Calculated properties

1. wurtzite gallium nitride, biaxially strained by +0.75% in the (0001) plane: PBE+D3(BJ) average electronic part of the relative permittivity 6.054, long-wavelength index of refraction (isotropic average) 2.461 [measured: unstrained GaN (wurtzite, P63mc): electronic permittivity = 5.47 (300 K), refractive index = 2.3 (at 1550 nm)]